Computed values

[r²SCAN+U+rVV10] V2AtCl5 (Pm): CBM effective mass = 10.00 m0
[r²SCAN] CsNaGeF6 (Pbcm, orthorhombic): effective hole mass along the crystallographic c axis = 5.7 m0
[r²SCAN] Ba2FeN2 (C2/m, monoclinic): hull distance = 43 meV atom⁻¹, crystal binding energy relative to isolated atoms = 4.31 eV per atom, mass per unit volume = 5.63 g/cm³
[r²SCAN+rVV10] C8H10K4O13 (C2, monoclinic): elastic tensor component C46 = -0.7 GPa